Simulation summary

Formula  System  Theory  Remark  Result
MoO(acac) adsorbed on Mo(110)  acac: acetylacetonate  rev-vdW-DF2  -  net Bader charge on the adsorbate -2.06 e; work function change on adsorption (one adsorbate per 1.12 nm²) -0.53 eV; highest harmonic wavenumber of the adsorbate 3018 cm-1
Pt(CH2CHCH2)(CH2CHCH) adspecies on the Si-terminated (011) surface of PtSi (cell axes b < a < c)  -  rev-vdW-DF2  -  net Bader charge on the adsorbate -1.84 e; work function change on adsorption (one adsorbate per 1.58 nm²) -0.74 eV; highest harmonic wavenumber of the adsorbate 3084 cm-1
SiMe3Cl adsorbed on amorphous HfO2 with 6.7 F per nm²  coverage 0.84 per nm², intact  r²SCAN+rVV10  one small patch, and a learned potential made the glass; the surface is metastable, as it has a lower form  net Bader charge on the adsorbate 0.04 e; vacuum level shift on adsorption -0.84 eV
CH3C(C)OH on Ir(211)  -  rev-vdW-DF2  -  net Bader charge on the adsorbate -0.16 e; work function change on adsorption (one adsorbate per 1.09 nm²) -0.42 eV; highest harmonic wavenumber of the adsorbate 3296 cm-1
CH2C(ads) on Mo5Si3(110) with Si termination  -  rev-vdW-DF2  -  net Bader charge on the adsorbate -1.64 e; work function change on adsorption (one adsorbate per 1.01 nm²) -0.19 eV; highest harmonic wavenumber of the adsorbate 3085 cm-1
pyridine adsorbed on Ru(0001), with a quarter layer of O in hcp hollows (2×2)  coverage 0.99 per nm², intact  r²SCAN+rVV10  -  net Bader charge on the adsorbate 0.09 e; work function change on adsorption -1.43 eV
MoO2Cl2/GaN(10-10) adsorption system with a bare substrate  coverage 1.01 per nm², intact  r²SCAN+rVV10  partly dissociated, with a bond stretched by over 18%; at best metastable, as a reacted form is lower in r2SCAN+rVV10  net Bader charge on the adsorbate -0.36 e; vacuum level shift on adsorption 0.65 eV
NH3 adsorbed on bare TiC(100)  coverage 0.82 per nm², intact  r²SCAN+rVV10  -  net Bader charge on the adsorbate 0.05 e; work function change on adsorption -0.66 eV
Mg(EtCp)2 adsorbed on bare Cu(111)  coverage 0.67 per nm², intact  r²SCAN+rVV10  at best metastable, as a reacted form is lower in r2SCAN+rVV10  net Bader charge on the adsorbate 0.06 e; work function change on adsorption -0.97 eV
Si(OEt)4 adsorbed on bare monoclinic ZrO2(-111)  coverage 0.75 per nm², intact  r²SCAN+rVV10  -  net Bader charge on the adsorbate 0.10 e; vacuum level shift on adsorption -0.99 eV
SiH adsorbed on Si-terminated HfSi(210) (axes b < c < a)  -  rev-vdW-DF2  -  net Bader charge on the adsorbate -0.43 e; work function change on adsorption (one adsorbate per 1.07 nm²) 0.21 eV; highest harmonic wavenumber of the adsorbate 1619 cm-1
RuCp2 adsorbed on hydroxylated rutile SnO2(110), with 4.7 terminal OH and 4.7 bridging OH per nm²  coverage 0.78 per nm², intact  r²SCAN+rVV10  the gap nearly closes, so it's sensitive to the cell and method  net Bader charge on the adsorbate 0.09 e; vacuum level shift on adsorption -0.42 eV